First-principles data

| Formula | Symmetry | Case | Method | Remark | Result |
|---|---|---|---|---|---|
| Cu3Au-type PtCu3 | - | (110) biaxial strain, ε = -2% | DFT-r2SCAN | - | density of states within about 0.2 eV of the Fermi level 0.408 states/eV per atom; energy relative to the unstrained cell 9.106 meV/atom; mean in-plane stress, positive in tension -6.035 GPa |
| Ag4Co | Ibam | +0.75% uniaxial strain along [100] | DFT-r2SCAN | - | density of states within about 0.2 eV of the Fermi level 0.418 states/eV per atom; spin polarisation near the Fermi level -36.27 %; largest spin moment on one atom 1.995 μB; energy relative to the unstrained cell 0.114 meV/atom; uniaxial stress, positive in tension 0.294 GPa |
| PuGa | P4/mmm | - | r²SCAN+SOC | not the ground state | density of states within about 0.2 eV of the Fermi level 1.395 states/eV per atom; largest spin moment on one atom 5.272 μB; largest orbital moment on one atom, in size 1.563 μB |
| InPbS3 | C2/m | - | r²SCAN+D3(BJ) | - | density of states within about 0.2 eV of the Fermi level 0.079 states/eV per atom |
| cubic NbPt2 | Fd-3m | - | r²SCAN-L | - | density of states within about 0.2 eV of the Fermi level 1.278 states/eV per atom |
| cubic LiHfPd2 | Fm-3m | using the MgHfPd2 cell parameters | DFT-HSE06 | - | density of states within about 0.2 eV of the Fermi level 0.531 states/eV per atom; mean Fermi velocity 6.613 10⁵ m/s; shear modulus (Hill average) 16.66 GPa; Young's modulus (Hill average) 47.15 GPa; elastic constant C11 105.4 GPa; elastic constant C12 85.47 GPa |
| monoclinic TaSn2S4Se2 | C2/m | - | vdW-DF | - | density of states within about 0.2 eV of the Fermi level 0.275 states/eV per atom |
| BaSn | P63/mmc | - | DFT (LDA) | doubtful | density of states within about 0.2 eV of the Fermi level 1.059 states/eV per atom; mean Fermi velocity 3.777 10⁵ m/s |